DFT results

r2SCAN on HSE06 geometries run on sapphire (alumina), complex formed by a carbon substitutional on aluminum and an aluminum vacancy (C_Al–V_Al), charge -1, spin 1/2, about C1 symmetry, nucleus: O with 4 Al at 1.86 to 2.05 Å, 2.32 Å from the atom with the most spin finished: ¹⁷O nuclear quadrupole coupling e²Qq/h = 2.96 MHz, net spin within the atom's Voronoi cell = 0.121 electrons
r2SCAN on HSE06 geometries run on quartz (silica) (P3₂21), complex formed by a carbon substitutional on oxygen and a tin substitutional on silicon (C_O–Sn_Si), charge -1, spin 1/2, about C1 symmetry, nucleus: O with 2 Si at 1.60 to 1.64 Å, 2.81 Å from the atom with the most spin finished: ¹⁷O nuclear quadrupole coupling e²Qq/h = -4.76 MHz, net spin within the atom's Voronoi cell = 0.035 electrons